amorphous Si₃N₄ surface with 4.3 NH₂ nm⁻² and 4.3 NH nm⁻², dicarbonyl(cyclopentadienyl)(ethyl)ruthenium adsorbed on a full inhibitor layer of acetic acid (bound by AcOH + NH2* → C2H3O2* + NH3; 4.3 per nm²), less one molecule per cell,, 1.16 nm² cell by ωB97M-V//r2SCAN+rVV10 (remark: not checked against measurements; one patch of a glass that a learned potential made; the slab has a lower form) -> non-dissociative adsorption energy (negative if bound) -0.94 eV
bare TiN(100) slab, bis(cyclopentadienyl)ruthenium adsorbed on a full inhibitor layer of butylphosphonic acid (bound by BuPO3H2 → PC4H10O3* + ½ H2; 5.6 per nm²), less one molecule per cell,, 1.78 nm² cell by r2SCAN+rVV10 (remark: not checked against measurements) -> non-dissociative adsorption energy (negative if bound) -0.62 eV